| crystal | space group | method | result | experiment |
|---|---|---|---|---|
| NbSe2Cl2 | P-1 | r²SCAN+rVV10 | density 4.49 g/cm³; energy above competing phases -9 meV/atom; cohesive energy 4.13 eV/atom | - |
| hexagonal NaCs3HBr5 | P63/m | r²SCAN+rVV10 | volume 33 Å³/atom | - |
| Pr<sub>2</sub>MgAg<sub>3</sub>Au<sub>4</sub> | R-3m, #166 | r2SCAN | formation energy -0.5 eV/atom | - |
| CsSbS2 | C2/c | r2SCAN | static dielectric constant 14 | - |
| ordered W<sub>0.5</sub>Mo<sub>0.5</sub>N<sub>2</sub> | P-6m2, #187 | r2SCAN | formation energy -0.4 eV/atom | - |
| KNbSe2 | P63/mmc | r²SCAN+rVV10 | formation energy -1.2 eV/atom | - |
| RbLuHgSe3 | Cmcm | r²SCAN+rVV10 | density 6.77 g/cm³; energy above competing phases 23 meV/atom; cohesive energy 3.75 eV/atom | - |
| Pb<sub>2</sub>SiO<sub>4</sub> | Imm2, #44 | r2SCAN | density 5.97 g/cm³ | Pb2SiO4 (P2/m): density 7600 kg/m³ |
| CsKHfCl6 | F-43m | DD-r²SCANH with spin-orbit coupling | theoretical band gap 7.4 eV | - |
| ScNi<sub>2</sub>Ga | Fm-3m, #225 | r2SCAN | net magnetic moment 0.0 μB/atom | - |
| NaBi<sub>2</sub>H<sub>2</sub>I | P-3m1, #164 | r2SCAN | volume 28 Å³/atom | - |
| ZrRh3Ga2 | P-3m1 | r2SCAN | density 10.01 g/cm³; energy above competing phases 35 meV/atom; states at Fermi level 0.44 per eV per atom | - |
| RaPbF6 | R-3 | r2SCAN | volume 16 Å³/atom | - |
| KCuTe | P6<sub>3</sub>/mmc, #194 | r²SCAN+rVV10, Reuss's bound at 300 K | Reuss bulk modulus at 300 K by r2SCAN with dispersion forces 28.3 GPa | - |
| Li<sub>5</sub>InB<sub>4</sub> | P2/m, #10 | r2SCAN | density 2.46 g/cm³; energy above competing phases 49 meV/atom; cohesive energy 3.73 eV/atom; states at Fermi level 0.20 per eV per atom | - |
| TiRh6SiB3 | P-6m2 | r2SCAN | formation energy -0.5 eV/atom | - |
| Zr<sub>5</sub>BP<sub>3</sub> | P6<sub>3</sub>/mcm, #193 | a learned potential, quasi-harmonic to first order, on a structure that the potential relaxed and DFT didn't | thermal expansion along c at 300 K by a learned potential 11.4 10⁻⁶/K | - |
| NdIrSi<sub>3</sub> | I4mm, #107 | PBEsol, quasi-harmonic to first order | mean linear thermal expansion from 300 to 1000 K by PBEsol 8.9 10⁻⁶/K; mean linear thermal expansion at 300 K by PBEsol 8.3 10⁻⁶/K; mean Grüneisen parameter at 300 K by PBEsol 1.56; thermal pressure coefficient at 300 K by PBEsol 3.35 MPa/K | - |
| Mg2SbN3 | C2/m | r2SCAN | net magnetic moment 0.0 μB/atom | - |
| Ta<sub>5</sub>SnH<sub>4</sub> | P-4m2, #115 | r2SCAN | volume 12 Å³/atom | - |
| In<sub>2</sub>TeSe<sub>2</sub> | Cm, #8 | r²SCAN+rVV10 | mean electron effective mass 0.13 m_e | - |
| LiAlS<sub>2</sub> | Pna2<sub>1</sub>, #33 | r²SCAN+rVV10 | hydrostatic piezoelectric coefficient 0.1 pC/N; least principal strain coefficient in a field along the polar axis -4.5 pC/N; largest piezoelectric shear coefficient 9.2 pC/N; largest coupling of a shear thickness vibration 3.8 % | - |
| ThSbSe | P4/nmm, #129 | PBEsol | phonon-limited resistivity at 300 K along the best direction 9.98 μΩ cm; ratio of the highest to the lowest resistivity by direction 15.62; phonon-limited resistivity at 77 K by Ziman's formula 2.79 μΩ cm; rise of the phonon-limited resistivity with temperature at 300 K 0.35 % per K; Drude lifetime of the electrons at 300 K 16.0 fs; plasma energy in PBEsol 4.59 eV | - |
| rhombohedral Ta2CuLiO6 | R3 | HSE06 | net magnetic moment 0.0 μB/atom | - |